Simulation summary

formula & space group & functional & mean atomic volume [Å³/atom] \\
\hline
Pt4AgLiIn2 & P4/mmm & PET-OMat-S (machine-learned potential) & 16.5 \\